DFT results

Formula & Theory & Remark & Electron barrier [eV] & Hole barrier [eV] \\
\hline
Au on Ga2AsSb(001) & r2SCAN with HSE06 band edges & this method failed a lab check: a barrier's change between two contacts on one III–V crystal; this method failed a lab check: a barrier's change between two nitrides or other such compounds on Si or Ge & 0.272 & 0.140 \\
hexagonal NbN(10-10) contact to Li$_{2}$Te(111), coincidence cell 2 & r2SCAN+rVV10 with HSE06 band edges & this method failed a lab check: a barrier's change between two metals on one substrate & 2.87 & 0.0456 \\